Computed values

Within HSEsol, hydrogen substituting for oxygen (site 1 of 5) in triclinic CaGe<sub>2</sub>O<sub>5</sub> (1 out of 20) is found to have a calculated widest gap near the Fermi level of 2.990 eV, a calculated gap between filled and empty levels of 0.937 eV, a net spin moment of the cell of 1 μB and a largest spin moment on one atom of 0.160 μB.
Ti<sub>3</sub>Zn<sub>3</sub>N (Fd-3m) was studied in MACE-MPA-0 (machine-learned potential), where its energy of formation equals -0.74 eV per atom.
Within r2SCAN meta-GGA, Ca<sub>3</sub>SnF<sub>2</sub> (Cmcm) is found to have a calculated widest gap near the Fermi level of 1.274 eV and a calculated gap between filled and empty levels of 1.274 eV.
Within HSE06 hybrid DFT, a neutral Y-on-Hf antisite in MgY2HfO6 (R3) (40-atom cell, from the pure elements) (remark: doubtful: it includes the strain energy of another functional's geometry) is found to have a defect formation energy of 4.21 eV.
Within HSE06 hybrid DFT, a neutral B interstitial in TaNi (P4/mmm) (32-atom cell) is found to have a density of states within about 0.4 eV of the Fermi level of 0.676 states/eV per atom.
Scandium substituting for titanium in TiPtCu<sub>4</sub> (F-43m) (1 out of 4) was studied in rev-vdW-DF2, where its density of states within about 0.4 eV of the Fermi level equals 0.502 states/eV per atom.
The (100) facet of CaSc<sub>2</sub>Pd<sub>2</sub> (P4/mbm) (t<sub>film</sub> = 7.8 Å) was studied in r2SCAN meta-GGA, where its density of states within about 0.2 eV of the Fermi level equals 0.871 states/eV per atom.
Within DFT-LDA, ordered Ga<sub>0.2</sub>Al<sub>0.8</sub>P<sub>0.4</sub>As<sub>0.6</sub> (R3m) is found to have a calculated smallest direct gap of 1.373 eV.